Calculated properties

[HSE06 on r2SCAN geometries] amorphous InGaZnO4, O atom (bonded to 1 In, 1 Ga and 2 Zn; 3.43 Å from the defect) at interstitial H (charge -1; as H on metal; nearest metals Ga at 1.6 Å, In at 2.1 Å, In at 2.7 Å, Zn at 3.3 Å and In at 3.4 Å) (remark: such values missed their lab check; a learned potential made the glass; usually not the lowest form at this charge): quadrupole coupling C_Q of ¹⁷O = -3.38 MHz